r2SCAN meta-GGA predicts that CaSc3Al8 (R3m) has a mean Bader basin volume (Ca) of 13.5 Å³, a mean Bader basin volume (Sc) of 13.3 Å³ and a mean Bader basin volume (Al) of 21.4 Å³.

r2SCAN meta-GGA gives MgTaNiIr (F-43m) a mean Bader basin volume (Mg) of 4.9 Å³, a mean Bader basin volume (Ta) of 14.0 Å³, a mean Bader basin volume (Ni) of 15.1 Å³ and a mean Bader basin volume (Ir) of 25.2 Å³.

r2SCAN meta-GGA predicts that Ba6Y3Cu9O20 (Pmmm) has a mean Bader basin volume (Ba) of 22.4 Å³, a mean Bader basin volume (Y) of 11.8 Å³, a mean Bader basin volume (Cu) of 11.5 Å³ and a mean Bader basin volume (O) of 12.4 Å³.

r2SCAN meta-GGA predicts that Nb5Cu (Cmmm) has a mean Bader basin volume (Nb) of 17.2 Å³ and a mean Bader basin volume (Cu) of 16.1 Å³.

r2SCAN+rVV10 predicts that cubic perovskite CsCdBr3 (Pm-3m) has a mean Bader basin volume (Cs) of 38.8 Å³, a mean Bader basin volume (Cd) of 16.5 Å³ and a mean Bader basin volume (Br) of 36.8 Å³.

r2SCAN+rVV10 predicts that Na2Ba5Br12 (C2/m) has a mean Bader basin volume (Na) of 9.3 Å³, a mean Bader basin volume (Ba) of 28.4 Å³ and a mean Bader basin volume (Br) of 43.4 Å³.

r2SCAN meta-GGA gives FrEuO2 (P6_3/mmc) a mean Bader basin volume (Fr) of 32.1 Å³, a mean Bader basin volume (Eu) of 16.2 Å³ and a mean Bader basin volume (O) of 16.1 Å³.

r2SCAN meta-GGA predicts that BaIr2Ge2 (Fddd) has a mean Bader basin volume (Ba) of 25.5 Å³, a mean Bader basin volume (Ir) of 23.7 Å³ and a mean Bader basin volume (Ge) of 17.8 Å³.

r2SCAN meta-GGA gives VPdAu (I4mm) a mean Bader basin volume (V) of 10.7 Å³, a mean Bader basin volume (Pd) of 17.0 Å³ and a mean Bader basin volume (Au) of 18.9 Å³.

r2SCAN meta-GGA gives InAlO3 (R-3) a mean Bader basin volume (In) of 11.5 Å³, a mean Bader basin volume (Al) of 3.3 Å³ and a mean Bader basin volume (O) of 12.6 Å³.

r2SCAN meta-GGA gives YSc2Au4Zn (R-3m) a mean Bader basin volume (Y) of 15.2 Å³, a mean Bader basin volume (Sc) of 10.9 Å³, a mean Bader basin volume (Au) of 26.6 Å³ and a mean Bader basin volume (Zn) of 13.7 Å³.

r2SCAN meta-GGA gives Sr2CaAu6 (P6/mmm) a mean Bader basin volume (Sr) of 18.4 Å³, a mean Bader basin volume (Ca) of 14.6 Å³ and a mean Bader basin volume (Au) of 28.2 Å³.

r2SCAN meta-GGA predicts that CaMg7Ag5 (Imm2) has a mean Bader basin volume (Ca) of 16.1 Å³, a mean Bader basin volume (Mg) of 10.3 Å³ and a mean Bader basin volume (Ag) of 35.8 Å³.

r2SCAN+rVV10 gives CsKLiI3 (Cmcm) a mean Bader basin volume (Cs) of 42.1 Å³, a mean Bader basin volume (K) of 21.8 Å³, a mean Bader basin volume (Li) of 4.3 Å³ and a mean Bader basin volume (I) of 61.5 Å³.

r2SCAN meta-GGA predicts that Sr2IrIn3 (P6_3/mmc) has a mean Bader basin volume (Sr) of 19.9 Å³, a mean Bader basin volume (Ir) of 30.6 Å³ and a mean Bader basin volume (In) of 26.8 Å³.

r2SCAN meta-GGA gives Hf6Fe5Ir (Cmmm) a mean Bader basin volume (Hf) of 13.7 Å³, a mean Bader basin volume (Fe) of 16.9 Å³ and a mean Bader basin volume (Ir) of 23.8 Å³.